First-principles data

Within PBEsol on HSE06 bands+SOC, ScGaAl2N4 in P3m1 is found to have a directionally averaged electron mobility at 300 K of 44.16 cm² V⁻¹ s⁻¹, an ab-plane electron mobility μe at T = 300 K of 66.16 cm² V⁻¹ s⁻¹, an electron mobility (∥ c, 300 K) of 0.171 cm² V⁻¹ s⁻¹, a longitudinal electron mobility (parallel to stress, 300 K) of 0.171 cm² V⁻¹ s⁻¹, a mean electron mobility transverse to the applied stress at 300 K of 66.16 cm² V⁻¹ s⁻¹ and a one-third of the trace of the hole mobility tensor at 300 K of 21.18 cm² V⁻¹ s⁻¹.
YRhTe in F-43m ((111) in-plane biaxial strain of -2.4%) was studied in LDA, where its computed minimum vertical band gap equals 0.477 eV.
Ni2Si3 in P63/mmc was studied in PET-OMat-S (machine-learned potential), where its formation enthalpy equals -0.38 eV per atom.
Within GGA-PBEsol, Hf2AlN in R-3m is found to have a calculated density of 10.67 g/cm3, an average distance from each atom to its closest neighbor of 2.403 angstrom, an a-axis lattice constant of 3.160 angstrom, a unit-cell parameter c of 21.49 angstrom and a ⟨dNN⟩ (Hf site, 3-fold coordination) of 2.221 angstrom.
In3Al2PSb4 in R3m ((0001) in-plane biaxial strain of +3%) was studied in r²SCAN, where its a-axis lattice constant equals 4.572 angstrom, its unit-cell parameter c equals 53.41 angstrom, its calculated density equals 4.722 g/cm3, its average distance from each atom to its closest neighbor equals 2.676 angstrom, its shortest bond length from P to its first coordination sphere equals 2.364 angstrom and its first-shell P bond distance (max.) equals 2.729 angstrom.
YGa3Al2 in P-3m1 was studied in WC, where its formation enthalpy equals -0.35 eV per atom.
Cd2SnGeP4 in I-4 ((100) in-plane biaxial strain of +1.2%) was studied in MACE-MPA-0+D3(BJ) (machine-learned potential), where its atomic volume equals 24.1 Å³ per atom.
SiGeO4 in Cm was studied in HSE06, where its computed bandgap equals 6.59 eV.